amorphous SiO2 with 4.1 OH per 100 Å² of surface, reaction O-H* + Hf(NMe2)4 → O-Hf(NMe2)3* + HNMe2 (Hf(NMe2)4 = tetrakis(dimethylamido)hafnium) at a full inhibitor layer of trimethoxy(propyl)silane (bound by Si(nPr)(OMe)3 + H* → SiC5H13O2* + CH4O; 2.8 per nm²), less one molecule per cell,, lateral cell area: 1.45 nm² by r2SCAN+rVV10 (remark: not checked against measurements; one patch of a glass that a learned potential made; the slab has a lower form) => saddle-point energy relative to the isolated reactants -0.81 eV, Ea from the adsorbed state 0.08 eV, adsorbed-product state energy with respect to the isolated reactants -1.91 eV, reaction energy from the separated reactants to the separated products -1.16 eV
surface reaction C6H6(ads) → cyclo[CCHCHCHCHCH](ads) + H(ads) on Mo(321) by harmonic transition-state theory on RPBE//rev-vdW-DF2 => log10 of the rate constant of the forward reaction in s⁻¹ at 200 °C 3.2, log10 of the rate constant of the forward reaction in s⁻¹ at 300 °C 5.0, log10 of the rate constant of the forward reaction in s⁻¹ at 400 °C 6.2, base-10 logarithm of the per-site reverse rate constant in s⁻¹ at 300 °C and unit coverages 3.6, reactive sticking coefficient at 300 °C (log10) -3.2
on Ir(211), the step SiH3OC(CH3)(CHC(CH3)(O))(a) → acac(a) + SiH3(a), acac: acetylacetonate by rev-vdW-DF2 (remark: this method missed its lab check; the path may rise further; the barrier may be far too high, as the path may not begin at the reactant's lowest pose; it probably has a faster way to split; only an estimate, as no saddle converged; a reactant or product has no intact minimum; further bonds break past the saddle) => ETS relative to the gas-phase reactant -2.47 eV
Si(111) with a monolayer of hydrogen (one H bound to each top Si), reaction Si-H* + AlMe2(OiPr) → Si-AlMe(OiPr)* + CH4 (ligand exchange on a hydrogen-ended surface), periodic cell with a 1.15 nm² cross section by HSE06-D3(BJ)//r2SCAN+rVV10 (remark: its k-points omit Γ, so the gap may be too wide) => E_LUMO − E_vac of the slab after reaction, with any gaseous byproduct removed -2.99 eV
OSG network (SiCOH) of composition Si32C16O48H32 whose bridging units are 25% CH2, one H2 molecule, most stable site in a single supercell, center 2.73 Å from the nearest unperturbed host atom, shortest guest–host distance d(H–H) = 2.65 Å by r2SCAN+rVV10 (remark: not checked against measurements; the glass is a bond-switching model) => solution energy (relative to the free gas, negative if bound) -0.11 eV, ZPE correction to the solution energy 0.05 eV
V_O + 2 H near the a-Al2O3/a-InGaZnO4 interface, 2.0 Å from interface 1 on the amorphous Al2O3 side by HISS (remark: one site in one model; shallow levels aren't counted; the passivant doesn't stay bonded at the defect; includes a wider rearrangement of the stack; its depth differs with its charge) => q(EF = E_VBM), a-InGaZnO4 4 e, stable charge state at the CBM of amorphous InGaZnO4 2 e
aqueous Si–N hydrolysis of the Si(NH2)2(OH)-N(SiH3)2 cluster model of SiN_x with water as the attacking species, 3 additional explicit water molecules, pure water, associative mechanism by LC-ωPBE-D3(BJ)/SMD//B3LYP-D4 (remark: this method missed its lab check; probably overstates the barrier, as another protonated group would leave first; ωB97M-V's Si-N barriers are far below those from measured etch rates) => Δ‡G at 25 °C (greatest increase from the reactants or any preceding local minimum, counting those off the path) 78.1 kJ mol⁻¹, log₁₀(k_TST/s⁻¹) per bond (pure H₂O, 25 °C) -0.9
reaction H2O* + I* → HI* + OH* on RhAl(110) by non-spin-polarized r2SCAN+rVV10//rev-vdW-DF2 (remark: the same calculation in rev-vdW-DF2 missed its lab check; these minima needn't be the lowest) => forward Eb with the local minimum just ahead of the TS on the path as initial state 1.356 eV, Ea,rev from the local minimum directly following the TS 0.018 eV